Relaxed structures from a DFT study of the reaction O-SiHCl2* + OH → O-SiHCl(OH)* + Cl (ligand's substitution by a radical; following O-H* + SiHCl3 → O-SiHCl2* + HCl; the grafted Si is bonded to one O of the surface) on α-cristobalite SiO2(101) with 4.9 single silanols per nm²

They can include metastable forms and reference structures, such as a clean host or a free molecule. Learned potentials proposed many of the starting structures, and made any amorphous part.

A slab (Cl2H17O65Si33, net moment 1 μB), relaxed in r2SCAN+rVV10 with the first 40 atoms held:
117
Lattice="12.8567 0 0 -2.0524 12.6918 0 0 0 27.5" pbc="T T F"
H 7.08 2.814 6
H 3.353 5.987 6
H -0.375 9.16 6
H 8.755 12.333 6
H 1.73 0.184 6.474
H 10.859 3.357 6.474
H 7.132 6.53 6.474
H 3.405 9.703 6.474
O 5.86 1.102 7.332
O 2.133 4.275 7.332
O 11.262 7.448 7.332
O 7.535 10.621 7.332
Si 6.589 2.542 7.355
Si 2.862 5.715 7.355
Si -0.866 8.888 7.355
Si 8.264 12.061 7.355
Si 2.254 0.294 7.843
O 9.266 0.518 7.774
Si 11.383 3.467 7.843
O 5.539 3.691 7.774
Si 7.656 6.64 7.843
O 1.812 6.864 7.774
Si 3.929 9.813 7.843
O 10.942 10.037 7.774
O 0 2.816 7.898
O 9.129 5.989 7.898
O 5.402 9.162 7.898
O 1.675 12.335 7.898
Si 5.232 0.017 8.345
O 2.383 1.84 8.29
Si 1.505 3.19 8.345
O 11.512 5.013 8.29
Si 10.634 6.363 8.345
O 7.785 8.186 8.29
Si 6.907 9.536 8.345
O 4.058 11.358 8.29
O 7.806 2.577 8.414
O 4.078 5.75 8.414
O 0.351 8.923 8.414
O 9.48 12.096 8.414
Si 9.109 1.722 8.847
O 10.408 2.679 8.862
Si 5.378 4.892 8.854
O 6.678 5.85 8.863
Si 1.648 8.065 8.851
O 2.953 9.018 8.866
Si 10.776 11.237 8.852
O -0.774 12.188 8.865
O 5.255 0.623 9.843
O 1.54 3.833 9.823
O 10.669 7.02 9.815
O 6.909 10.16 9.834
O 8.944 1.15 10.346
O 1.439 7.484 10.344
O 10.537 10.667 10.343
O 5.199 4.317 10.354
O 0.145 2.127 11.235
O 9.189 5.364 11.199
Si 4.606 0.391 11.301
Si 0.889 3.564 11.269
Si 9.992 6.769 11.251
O 5.466 8.546 11.328
Si 6.276 9.951 11.3
O 1.752 11.677 11.304
O 3.605 1.614 11.631
O -0.157 4.746 11.611
O 8.981 7.975 11.594
O 5.288 11.181 11.643
Si 9.451 1.399 11.864
Si 5.688 4.524 11.886
Si 1.919 7.665 11.878
Si 11.067 10.835 11.864
O -0.323 10.184 11.992
O 10.909 0.763 12.117
O 7.164 3.919 12.123
O 3.395 7.044 12.085
O 9.577 2.968 12.215
Si 8.708 4.321 12.348
O 5.796 6.094 12.257
O 2.05 9.222 12.29
O -1.641 12.393 12.268
O 5.77 0.416 12.43
Si 12.464 1.096 12.374
O 2.053 3.605 12.393
O 11.151 6.753 12.379
Si 4.924 7.443 12.383
O 7.454 9.964 12.403
Si 1.191 10.593 12.375
Si -0.395 5.879 12.745
O 8.38 0.667 12.821
Si 3.372 2.746 12.767
O 4.646 3.741 12.843
O 0.883 6.869 12.831
Si 8.759 9.079 12.762
O 10.042 10.059 12.847
Si 5.093 12.329 12.766
O -0.168 1.784 13.834
O 8.934 5.013 13.806
O 5.019 8.047 13.903
O 1.318 11.237 13.855
H 0.726 1.719 14.196
O 3.017 2.057 14.197
H 9.835 4.961 14.156
O -0.761 5.172 14.165
O 8.405 8.341 14.166
O 4.994 11.647 14.221
H -0.376 4.308 14.346
H 8.746 7.451 14.303
H 5.906 8.152 14.276
H 3.513 1.278 14.471
H 1.806 10.695 14.497
H 3.723 9.083 14.801
O 3.324 9.844 15.266
Si 4.382 11.038 15.566
H 8.42 0.715 16.086
Cl 3.339 12.467 16.559
Cl 5.924 10.351 16.689

A slab (Cl2H17O65Si33, net moment 1 μB), relaxed in r2SCAN+rVV10 with the first 40 atoms held:
117
Lattice="12.8567 0 0 -2.0524 12.6918 0 0 0 27.5" pbc="T T F"
H 7.08 2.814 6
H 3.353 5.987 6
H -0.375 9.16 6
H 8.755 12.333 6
H 1.73 0.184 6.474
H 10.859 3.357 6.474
H 7.132 6.53 6.474
H 3.405 9.703 6.474
O 5.86 1.102 7.332
O 2.133 4.275 7.332
O 11.262 7.448 7.332
O 7.535 10.621 7.332
Si 6.589 2.542 7.355
Si 2.862 5.715 7.355
Si -0.866 8.888 7.355
Si 8.264 12.061 7.355
Si 2.254 0.294 7.843
O 9.266 0.518 7.774
Si 11.383 3.467 7.843
O 5.539 3.691 7.774
Si 7.656 6.64 7.843
O 1.812 6.864 7.774
Si 3.929 9.813 7.843
O 10.942 10.037 7.774
O 0 2.816 7.898
O 9.129 5.989 7.898
O 5.402 9.162 7.898
O 1.675 12.335 7.898
Si 5.232 0.017 8.345
O 2.383 1.84 8.29
Si 1.505 3.19 8.345
O 11.512 5.013 8.29
Si 10.634 6.363 8.345
O 7.785 8.186 8.29
Si 6.907 9.536 8.345
O 4.058 11.358 8.29
O 7.806 2.577 8.414
O 4.078 5.75 8.414
O 0.351 8.923 8.414
O 9.48 12.096 8.414
Si 9.108 1.72 8.848
Si 10.778 11.238 8.847
O 10.408 2.677 8.863
Si 5.377 4.891 8.855
O 6.679 5.847 8.864
Si 1.648 8.066 8.853
O 2.954 9.018 8.866
O -0.772 12.189 8.865
O 5.265 0.647 9.829
O 1.557 3.837 9.821
O 10.649 7.002 9.826
O 6.914 10.153 9.839
O 8.945 1.132 10.343
O 10.552 10.662 10.335
O 5.183 4.31 10.35
O 1.428 7.51 10.354
O 0.166 2.117 11.211
Si 4.643 0.376 11.287
Si 0.915 3.551 11.267
O 9.23 5.341 11.271
Si 10.019 6.754 11.29
O 5.516 8.492 11.326
Si 6.319 9.898 11.314
O 1.855 11.627 11.276
O 3.598 1.548 11.649
O -0.129 4.726 11.624
O 9.014 7.957 11.662
O 5.299 11.099 11.695
Si -1.739 10.837 11.839
Si 9.48 1.359 11.856
Si 5.698 4.481 11.878
Si 1.95 7.646 11.879
O -0.27 10.174 11.942
O 3.427 7.016 12.013
O 10.946 0.729 12.082
O 7.173 3.855 12.062
O 9.589 2.922 12.223
O -1.578 12.395 12.237
Si 12.496 1.08 12.346
O 5.806 6.038 12.292
Si 1.239 10.577 12.344
O 5.836 0.436 12.381
O 2.077 3.566 12.393
Si 8.703 4.267 12.369
O 11.21 6.746 12.383
Si 4.952 7.4 12.386
O 2.079 9.194 12.352
O 7.503 9.931 12.407
O 8.44 0.588 12.825
Si 3.386 2.697 12.774
O 4.675 3.672 12.839
Si -0.353 5.859 12.762
O 0.935 6.838 12.843
Si 8.834 9.095 12.809
O 10.112 10.082 12.844
Si 5.117 12.297 12.754
O -0.152 1.766 13.811
O 1.346 11.341 13.776
O 8.808 4.878 13.865
O 5.146 7.941 13.906
H 0.744 1.717 14.17
O 3.047 2.018 14.213
H 9.686 5.079 14.208
O -0.693 5.153 14.185
H 4.702 8.747 14.184
O 4.888 11.648 14.232
H -0.404 4.242 14.306
O 8.7 8.469 14.291
H 3.514 1.209 14.462
H 7.932 7.919 14.471
H 1.371 10.83 14.589
O 5.139 0.451 15.714
Si 4.314 12.075 15.669
H 5.397 1.368 15.854
Cl 3.292 10.311 16.24
Cl 7.984 0.78 16.325
H 5.205 11.638 16.935

A slab (Cl2H17O65Si33, net moment 1 μB), relaxed in r2SCAN+rVV10 with the first 40 atoms held:
117
Lattice="12.8567 0 0 -2.0524 12.6918 0 0 0 27.5" pbc="T T F"
H 7.08 2.814 6
H 3.353 5.987 6
H -0.375 9.16 6
H 8.755 12.333 6
H 1.73 0.184 6.474
H 10.859 3.357 6.474
H 7.132 6.53 6.474
H 3.405 9.703 6.474
O 5.86 1.102 7.332
O 2.133 4.275 7.332
O 11.262 7.448 7.332
O 7.535 10.621 7.332
Si 6.589 2.542 7.355
Si 2.862 5.715 7.355
Si -0.866 8.888 7.355
Si 8.264 12.061 7.355
Si 2.254 0.294 7.843
O 9.266 0.518 7.774
Si 11.383 3.467 7.843
O 5.539 3.691 7.774
Si 7.656 6.64 7.843
O 1.812 6.864 7.774
Si 3.929 9.813 7.843
O 10.942 10.037 7.774
O 0 2.816 7.898
O 9.129 5.989 7.898
O 5.402 9.162 7.898
O 1.675 12.335 7.898
Si 5.232 0.017 8.345
O 2.383 1.84 8.29
Si 1.505 3.19 8.345
O 11.512 5.013 8.29
Si 10.634 6.363 8.345
O 7.785 8.186 8.29
Si 6.907 9.536 8.345
O 4.058 11.358 8.29
O 7.806 2.577 8.414
O 4.078 5.75 8.414
O 0.351 8.923 8.414
O 9.48 12.096 8.414
Si 9.109 1.721 8.849
Si 10.778 11.238 8.847
O 10.408 2.678 8.863
Si 5.377 4.891 8.851
O 6.678 5.848 8.864
Si 1.649 8.065 8.851
O 2.953 9.02 8.866
O -0.773 12.19 8.865
O 5.24 0.634 9.842
O 1.543 3.855 9.809
O 10.643 7.012 9.823
O 6.931 10.156 9.833
O 8.953 1.137 10.349
O 5.188 4.293 10.34
O 1.441 7.496 10.348
O 10.564 10.658 10.336
O 0.15 2.149 11.216
Si 4.63 0.417 11.32
Si 0.894 3.586 11.254
O 9.219 5.371 11.276
Si 10.009 6.783 11.289
O 5.479 8.545 11.324
Si 6.306 9.933 11.299
O 1.813 11.683 11.352
O -0.151 4.764 11.603
O 5.309 11.169 11.619
O 3.621 1.621 11.684
O 9.007 7.993 11.658
Si -1.743 10.854 11.843
Si 9.485 1.381 11.86
Si 5.713 4.509 11.858
Si 1.954 7.654 11.873
O 3.429 7.025 12.044
O -0.283 10.18 11.989
O 10.947 0.749 12.108
O 7.177 3.866 12.063
O 9.596 2.947 12.212
O 5.849 6.082 12.193
O -1.576 12.417 12.215
O 2.083 9.209 12.315
O 5.832 0.45 12.409
Si 12.502 1.102 12.35
O 2.063 3.624 12.364
Si 8.704 4.288 12.37
O 11.2 6.783 12.382
Si 4.963 7.415 12.368
O 7.478 9.962 12.406
Si 1.23 10.584 12.383
Si 5.124 12.319 12.73
O 8.44 0.619 12.838
Si 3.383 2.792 12.787
O 4.67 3.767 12.846
Si -0.365 5.889 12.751
O 0.929 6.862 12.839
Si 8.813 9.129 12.804
O 10.085 10.124 12.847
O -0.126 1.768 13.82
O 8.814 4.892 13.868
O 5.209 7.91 13.895
O 1.366 11.261 13.855
H 0.778 1.739 14.164
O 2.991 2.183 14.236
H 9.694 5.089 14.21
O -0.708 5.18 14.172
O 4.971 11.575 14.171
H -0.374 4.288 14.317
H 4.566 8.479 14.327
O 8.67 8.51 14.289
H 7.89 7.977 14.472
H 1.231 10.705 14.625
H 3.693 1.882 14.83
Si 4.675 11.422 15.732
Cl 3.475 9.795 16.105
H 5.817 0.502 16.18
Cl 5.469 1.827 16.253
H 6.827 11.625 16.332
O 6.003 11.229 16.632

A slab (ClH17O65Si33), relaxed in r2SCAN+rVV10 with the first 40 atoms held:
116
Lattice="12.8567 0 0 -2.0524 12.6918 0 0 0 27.5" pbc="T T F"
H 7.08 2.814 6
H 3.353 5.987 6
H -0.375 9.16 6
H 8.755 12.333 6
H 1.73 0.184 6.474
H 10.859 3.357 6.474
H 7.132 6.53 6.474
H 3.405 9.703 6.474
O 5.86 1.102 7.332
O 2.133 4.275 7.332
O 11.262 7.448 7.332
O 7.535 10.621 7.332
Si 6.589 2.542 7.355
Si 2.862 5.715 7.355
Si -0.866 8.888 7.355
Si 8.264 12.061 7.355
Si 2.254 0.294 7.843
O 9.266 0.518 7.774
Si 11.383 3.467 7.843
O 5.539 3.691 7.774
Si 7.656 6.64 7.843
O 1.812 6.864 7.774
Si 3.929 9.813 7.843
O 10.942 10.037 7.774
O 0 2.816 7.898
O 9.129 5.989 7.898
O 5.402 9.162 7.898
O 1.675 12.335 7.898
Si 5.232 0.017 8.345
O 2.383 1.84 8.29
Si 1.505 3.19 8.345
O 11.512 5.013 8.29
Si 10.634 6.363 8.345
O 7.785 8.186 8.29
Si 6.907 9.536 8.345
O 4.058 11.358 8.29
O 7.806 2.577 8.414
O 4.078 5.75 8.414
O 0.351 8.923 8.414
O 9.48 12.096 8.414
Si 9.109 1.721 8.845
Si 1.647 8.064 8.849
Si 10.776 11.24 8.846
O 10.409 2.677 8.862
Si 5.378 4.893 8.853
O 6.679 5.848 8.863
O 2.95 9.02 8.867
O -0.77 12.187 8.866
O 5.275 0.616 9.846
O 1.562 3.827 9.826
O 10.657 7.014 9.82
O 6.906 10.152 9.839
O 8.943 1.13 10.335
O 5.191 4.311 10.348
O 1.426 7.478 10.338
O 10.532 10.684 10.339
O 0.178 2.094 11.209
Si 4.661 0.38 11.314
Si 0.919 3.531 11.271
O 9.237 5.353 11.254
Si 10.027 6.764 11.284
O 5.493 8.521 11.344
Si 6.31 9.917 11.321
O 1.822 11.654 11.338
O 3.637 1.581 11.648
O -0.126 4.702 11.633
O 9.025 7.966 11.66
O 5.319 11.142 11.696
Si 9.486 1.372 11.841
Si 11.102 10.835 11.842
Si 5.728 4.511 11.865
Si 1.958 7.613 11.858
O -0.288 10.164 11.91
O 7.192 3.864 12.048
O 3.434 6.99 11.998
O 10.945 0.715 12.057
O 9.622 2.938 12.187
Si 12.487 1.071 12.344
O 5.844 6.072 12.253
O 2.082 9.173 12.293
Si 1.219 10.532 12.331
O -1.572 12.387 12.278
O 5.822 0.406 12.441
O 2.074 3.531 12.406
Si 8.724 4.275 12.353
O 11.222 6.744 12.371
Si 4.948 7.408 12.396
O 7.504 9.937 12.404
O 8.436 0.644 12.822
Si 3.429 2.731 12.771
O 4.694 3.727 12.838
Si -0.35 5.848 12.76
O 0.944 6.819 12.833
Si 8.825 9.095 12.813
Si 5.145 12.314 12.794
O 10.106 10.081 12.853
O -0.2 1.776 13.807
O 8.831 4.877 13.85
O 5.108 7.928 13.916
O 1.337 11.02 13.888
H 0.669 1.716 14.218
O 3.143 2.031 14.218
H 9.706 5.084 14.199
O -0.695 5.151 14.186
H 1.045 11.897 14.153
H -0.44 4.229 14.297
H 4.448 8.509 14.33
O 8.684 8.464 14.29
O 5.044 11.693 14.277
H 7.886 7.966 14.49
H 3.893 1.835 14.788
H 2.567 10.007 14.843
O 3.423 9.81 15.266
Si 4.304 11.139 15.59
Cl 3.06 12.634 16.297
H 5.285 10.812 16.622

A slab (ClH17O65Si33), relaxed in r2SCAN+rVV10 with the first 40 atoms held:
116
Lattice="12.8567 0 0 -2.0524 12.6918 0 0 0 27.5" pbc="T T F"
H 7.08 2.814 6
H 3.353 5.987 6
H -0.375 9.16 6
H 8.755 12.333 6
H 1.73 0.184 6.474
H 10.859 3.357 6.474
H 7.132 6.53 6.474
H 3.405 9.703 6.474
O 5.86 1.102 7.332
O 2.133 4.275 7.332
O 11.262 7.448 7.332
O 7.535 10.621 7.332
Si 6.589 2.542 7.355
Si 2.862 5.715 7.355
Si -0.866 8.888 7.355
Si 8.264 12.061 7.355
Si 2.254 0.294 7.843
O 9.266 0.518 7.774
Si 11.383 3.467 7.843
O 5.539 3.691 7.774
Si 7.656 6.64 7.843
O 1.812 6.864 7.774
Si 3.929 9.813 7.843
O 10.942 10.037 7.774
O 0 2.816 7.898
O 9.129 5.989 7.898
O 5.402 9.162 7.898
O 1.675 12.335 7.898
Si 5.232 0.017 8.345
O 2.383 1.84 8.29
Si 1.505 3.19 8.345
O 11.512 5.013 8.29
Si 10.634 6.363 8.345
O 7.785 8.186 8.29
Si 6.907 9.536 8.345
O 4.058 11.358 8.29
O 7.806 2.577 8.414
O 4.078 5.75 8.414
O 0.351 8.923 8.414
O 9.48 12.096 8.414
Si 1.648 8.063 8.85
Si 10.775 11.238 8.847
Si 9.11 1.721 8.851
O 10.409 2.678 8.862
Si 5.379 4.892 8.853
O 6.679 5.85 8.862
O 2.949 9.023 8.867
O -0.771 12.185 8.868
O 5.213 0.615 9.844
O 1.556 3.846 9.816
O 10.689 7.024 9.812
O 6.902 10.175 9.833
O 5.213 4.304 10.349
O 1.446 7.464 10.336
O 10.526 10.666 10.335
O 8.957 1.151 10.355
O 0.237 2.1 11.232
O 9.25 5.338 11.192
Si 4.654 0.442 11.345
Si 0.932 3.561 11.269
Si 10.033 6.752 11.253
O 5.498 8.549 11.327
Si 6.307 9.948 11.317
O 1.83 11.715 11.493
O -0.148 4.712 11.616
O 9.011 7.944 11.609
O 3.642 1.644 11.699
O 5.325 11.165 11.726
Si 11.095 10.814 11.839
Si 9.511 1.385 11.861
Si 5.736 4.536 11.867
Si 1.968 7.618 11.859
O -0.29 10.149 11.902
O 3.446 7.006 12.028
O 10.98 0.759 12.072
O 7.207 3.906 12.089
O 9.623 2.952 12.228
O 5.868 6.107 12.208
Si 8.747 4.303 12.338
O 2.076 9.181 12.271
O -1.583 12.362 12.266
O 5.897 0.527 12.37
Si 12.532 1.075 12.362
O 2.093 3.643 12.387
O 11.201 6.747 12.373
Si 4.964 7.436 12.382
O 7.515 9.953 12.391
Si 1.203 10.527 12.375
Si -0.358 5.857 12.744
Si 3.415 2.81 12.811
O 0.935 6.827 12.823
Si 8.806 9.059 12.767
O 10.101 10.032 12.844
Si 5.146 12.36 12.798
O 8.491 0.628 12.853
O 4.701 3.787 12.855
O -0.115 1.754 13.828
O 8.953 5.004 13.797
O 5.012 8 13.895
O 1.208 11.034 13.939
H 0.783 1.727 14.187
H 9.85 4.957 14.155
O -0.728 5.167 14.172
O 8.49 8.34 14.187
O 3.055 2.195 14.263
H 8.713 7.406 14.27
H 5.863 8.234 14.279
O 4.901 11.778 14.286
H -0.335 4.309 14.364
H 1.143 10.34 14.603
H 3.722 1.667 14.736
H 2.023 12.294 14.766
O 4.692 0.18 15.267
Si 4.041 12.114 15.619
H 6.852 0.267 16.543
Cl 3.622 10.313 16.499

A slab (ClH17O65Si33), relaxed in r2SCAN+rVV10 with the first 40 atoms held:
116
Lattice="12.8567 0 0 -2.0524 12.6918 0 0 0 27.5" pbc="T T F"
H 7.08 2.814 6
H 3.353 5.987 6
H -0.375 9.16 6
H 8.755 12.333 6
H 1.73 0.184 6.474
H 10.859 3.357 6.474
H 7.132 6.53 6.474
H 3.405 9.703 6.474
O 5.86 1.102 7.332
O 2.133 4.275 7.332
O 11.262 7.448 7.332
O 7.535 10.621 7.332
Si 6.589 2.542 7.355
Si 2.862 5.715 7.355
Si -0.866 8.888 7.355
Si 8.264 12.061 7.355
Si 2.254 0.294 7.843
O 9.266 0.518 7.774
Si 11.383 3.467 7.843
O 5.539 3.691 7.774
Si 7.656 6.64 7.843
O 1.812 6.864 7.774
Si 3.929 9.813 7.843
O 10.942 10.037 7.774
O 0 2.816 7.898
O 9.129 5.989 7.898
O 5.402 9.162 7.898
O 1.675 12.335 7.898
Si 5.232 0.017 8.345
O 2.383 1.84 8.29
Si 1.505 3.19 8.345
O 11.512 5.013 8.29
Si 10.634 6.363 8.345
O 7.785 8.186 8.29
Si 6.907 9.536 8.345
O 4.058 11.358 8.29
O 7.806 2.577 8.414
O 4.078 5.75 8.414
O 0.351 8.923 8.414
O 9.48 12.096 8.414
Si 9.11 1.722 8.846
O 10.408 2.68 8.863
Si 5.378 4.892 8.854
O 6.678 5.85 8.863
Si 1.648 8.064 8.851
O 2.953 9.018 8.866
Si 10.775 11.237 8.851
O -0.774 12.187 8.865
O 5.257 0.62 9.845
O 1.542 3.833 9.823
O 10.673 7.018 9.816
O 6.905 10.164 9.833
O 8.949 1.146 10.343
O 1.442 7.479 10.343
O 10.526 10.666 10.34
O 5.199 4.319 10.355
O 0.152 2.121 11.234
O 9.189 5.364 11.2
Si 4.61 0.386 11.306
Si 0.894 3.56 11.269
Si 9.997 6.765 11.252
O 5.47 8.543 11.323
Si 6.277 9.951 11.301
O 1.756 11.674 11.306
O 3.61 1.61 11.637
O -0.155 4.74 11.612
O 8.986 7.972 11.596
O 5.29 11.176 11.662
Si 9.458 1.398 11.859
Si 5.69 4.524 11.886
Si 1.923 7.662 11.877
Si 11.068 10.83 11.856
O -0.323 10.173 11.963
O 10.915 0.762 12.117
O 7.166 3.917 12.12
O 3.399 7.043 12.089
O 9.585 2.969 12.206
Si 8.71 4.317 12.345
O 5.8 6.095 12.261
O 2.052 9.218 12.285
O -1.636 12.386 12.264
O 5.773 0.409 12.437
Si 12.471 1.091 12.372
O 2.057 3.601 12.393
O 11.154 6.746 12.381
Si 4.927 7.444 12.382
O 7.461 9.963 12.398
Si 1.185 10.585 12.368
Si -0.39 5.874 12.746
O 8.385 0.673 12.817
Si 3.377 2.744 12.771
O 4.651 3.74 12.844
O 0.887 6.864 12.829
Si 8.763 9.078 12.758
O 10.049 10.054 12.848
Si 5.1 12.332 12.78
O -0.159 1.775 13.833
O 8.936 5 13.808
O 5.036 8.059 13.899
O 1.277 11.216 13.852
H 0.739 1.713 14.19
O 3.018 2.065 14.203
H 9.838 4.948 14.155
O -0.752 5.166 14.167
H 5.934 8.149 14.247
O 8.399 8.345 14.164
O 5.027 11.672 14.248
H -0.365 4.301 14.344
H 8.754 7.461 14.311
H 3.544 1.317 14.512
H 1.79 10.695 14.493
H 3.745 9.165 14.816
O 3.32 9.905 15.291
Si 4.308 11.166 15.594
Cl 3.1 12.641 16.339
H 5.336 10.853 16.591

A slab (Cl2H17O65Si33, net moment 1 μB), relaxed in r2SCAN+rVV10 with the first 40 atoms held:
117
Lattice="12.8567 0 0 -2.0524 12.6918 0 0 0 25" pbc="T T F"
H 7.08 2.814 6
H 3.353 5.987 6
H -0.375 9.16 6
H 8.755 12.333 6
H 1.73 0.184 6.474
H 10.859 3.357 6.474
H 7.132 6.53 6.474
H 3.405 9.703 6.474
O 5.86 1.102 7.332
O 2.133 4.275 7.332
O 11.262 7.448 7.332
O 7.535 10.621 7.332
Si 6.589 2.542 7.355
Si 2.862 5.715 7.355
Si -0.866 8.888 7.355
Si 8.264 12.061 7.355
Si 2.254 0.294 7.843
O 9.266 0.518 7.774
Si 11.383 3.467 7.843
O 5.539 3.691 7.774
Si 7.656 6.64 7.843
O 1.812 6.864 7.774
Si 3.929 9.813 7.843
O 10.942 10.037 7.774
O 0 2.816 7.898
O 9.129 5.989 7.898
O 5.402 9.162 7.898
O 1.675 12.335 7.898
Si 5.232 0.017 8.345
O 2.383 1.84 8.29
Si 1.505 3.19 8.345
O 11.512 5.013 8.29
Si 10.634 6.363 8.345
O 7.785 8.186 8.29
Si 6.907 9.536 8.345
O 4.058 11.358 8.29
O 7.806 2.577 8.414
O 4.078 5.75 8.414
O 0.351 8.923 8.414
O 9.48 12.096 8.414
Si 9.109 1.722 8.847
O 10.408 2.679 8.862
Si 5.378 4.892 8.854
O 6.678 5.85 8.863
Si 1.648 8.065 8.851
O 2.953 9.018 8.866
Si 10.776 11.237 8.852
O -0.774 12.188 8.865
O 5.256 0.624 9.843
O 1.54 3.834 9.823
O 10.67 7.02 9.815
O 6.907 10.161 9.834
O 8.944 1.149 10.345
O 1.439 7.484 10.344
O 10.537 10.666 10.342
O 5.2 4.317 10.354
O 0.144 2.127 11.234
O 9.189 5.364 11.199
Si 4.607 0.39 11.301
Si 0.889 3.564 11.269
Si 9.992 6.769 11.251
O 5.468 8.545 11.328
Si 6.277 9.95 11.301
O 1.754 11.676 11.303
O 3.604 1.612 11.631
O -0.157 4.746 11.61
O 8.982 7.976 11.594
O 5.287 11.178 11.648
Si 9.452 1.398 11.863
Si 5.689 4.522 11.886
Si 1.919 7.665 11.877
Si 11.068 10.835 11.863
O -0.322 10.183 11.989
O 10.91 0.762 12.117
O 7.165 3.918 12.125
O 3.395 7.043 12.084
O 9.579 2.968 12.211
Si 8.709 4.32 12.348
O 5.797 6.093 12.257
O 2.05 9.221 12.29
O -1.639 12.393 12.266
O 5.771 0.416 12.43
Si 12.465 1.096 12.373
O 2.053 3.604 12.393
O 11.152 6.753 12.379
Si 4.924 7.441 12.382
O 7.456 9.964 12.403
Si 1.192 10.592 12.374
Si -0.395 5.879 12.745
O 8.381 0.667 12.82
Si 3.372 2.745 12.767
O 4.647 3.74 12.842
O 0.883 6.868 12.831
Si 8.76 9.079 12.762
O 10.044 10.06 12.847
Si 5.094 12.33 12.769
O -0.166 1.784 13.833
O 8.937 5.01 13.806
O 5.019 8.045 13.903
O 1.317 11.237 13.854
H 0.729 1.72 14.193
O 3.017 2.057 14.197
H 9.84 4.966 14.151
O -0.762 5.172 14.164
O 8.407 8.343 14.166
O 4.994 11.654 14.227
H -0.377 4.308 14.347
H 8.748 7.453 14.305
H 5.904 8.151 14.277
H 3.513 1.279 14.473
H 1.807 10.695 14.494
H 3.722 9.081 14.793
O 3.323 9.843 15.257
Si 4.382 11.032 15.566
H 8.455 0.661 16.156
Cl 3.341 12.454 16.572
Cl 5.923 10.33 16.682

A slab (Cl2H17O65Si33, net moment 1 μB), relaxed in r2SCAN+rVV10 with the first 40 atoms held:
117
Lattice="12.8567 0 0 -2.0524 12.6918 0 0 0 25" pbc="T T F"
H 7.08 2.814 6
H 3.353 5.987 6
H -0.375 9.16 6
H 8.755 12.333 6
H 1.73 0.184 6.474
H 10.859 3.357 6.474
H 7.132 6.53 6.474
H 3.405 9.703 6.474
O 5.86 1.102 7.332
O 2.133 4.275 7.332
O 11.262 7.448 7.332
O 7.535 10.621 7.332
Si 6.589 2.542 7.355
Si 2.862 5.715 7.355
Si -0.866 8.888 7.355
Si 8.264 12.061 7.355
Si 2.254 0.294 7.843
O 9.266 0.518 7.774
Si 11.383 3.467 7.843
O 5.539 3.691 7.774
Si 7.656 6.64 7.843
O 1.812 6.864 7.774
Si 3.929 9.813 7.843
O 10.942 10.037 7.774
O 0 2.816 7.898
O 9.129 5.989 7.898
O 5.402 9.162 7.898
O 1.675 12.335 7.898
Si 5.232 0.017 8.345
O 2.383 1.84 8.29
Si 1.505 3.19 8.345
O 11.512 5.013 8.29
Si 10.634 6.363 8.345
O 7.785 8.186 8.29
Si 6.907 9.536 8.345
O 4.058 11.358 8.29
O 7.806 2.577 8.414
O 4.078 5.75 8.414
O 0.351 8.923 8.414
O 9.48 12.096 8.414
Si 9.108 1.72 8.848
Si 10.778 11.238 8.847
O 10.408 2.677 8.863
Si 5.376 4.891 8.854
O 6.679 5.847 8.865
Si 1.648 8.066 8.853
O 2.954 9.018 8.866
O -0.772 12.189 8.865
O 5.263 0.646 9.829
O 1.559 3.838 9.82
O 10.651 7.001 9.827
O 6.913 10.154 9.839
O 8.944 1.132 10.342
O 10.553 10.664 10.336
O 5.182 4.311 10.35
O 1.429 7.508 10.353
O 0.175 2.112 11.208
Si 4.646 0.376 11.29
Si 0.918 3.549 11.266
O 9.232 5.34 11.273
Si 10.022 6.753 11.291
O 5.519 8.491 11.326
Si 6.321 9.897 11.315
O 1.86 11.625 11.283
O -0.13 4.72 11.623
O 3.599 1.546 11.653
O 9.018 7.957 11.663
O 5.3 11.096 11.701
Si -1.736 10.837 11.84
Si 9.483 1.358 11.853
Si 5.7 4.478 11.877
Si 1.953 7.641 11.878
O -0.267 10.175 11.941
O 3.43 7.013 12.01
O 10.95 0.728 12.074
O 7.174 3.852 12.056
O 9.591 2.921 12.222
O -1.576 12.394 12.244
Si 12.499 1.08 12.344
O 5.809 6.035 12.293
Si 1.242 10.573 12.348
O 5.842 0.439 12.38
O 2.081 3.568 12.391
Si 8.703 4.265 12.367
O 11.213 6.743 12.383
Si 4.954 7.398 12.386
O 2.081 9.189 12.352
O 7.507 9.93 12.406
O 8.445 0.585 12.825
Si 3.388 2.697 12.776
O 4.679 3.67 12.84
Si -0.351 5.854 12.762
O 0.938 6.832 12.841
Si 8.837 9.094 12.81
O 10.116 10.08 12.846
Si 5.12 12.298 12.756
O -0.158 1.772 13.807
O 1.35 11.33 13.783
O 8.802 4.872 13.866
O 5.147 7.939 13.906
H 0.736 1.721 14.173
O 3.045 2.024 14.216
O -0.686 5.146 14.185
H 9.679 5.08 14.21
H 4.713 8.753 14.178
O 4.888 11.655 14.236
H -0.417 4.228 14.294
O 8.7 8.467 14.291
H 3.517 1.22 14.474
H 7.929 7.922 14.471
H 1.373 10.812 14.592
O 5.136 0.47 15.706
Si 4.307 12.089 15.668
H 5.4 1.386 15.838
Cl 7.988 0.84 16.29
Cl 3.306 10.331 16.263
H 5.225 11.738 16.934
